Computed values

crystal  space group  case  theory  shortest Be–Be distance [Å]
Ru4BeSn7  #8  mid pair  r2SCAN  3.031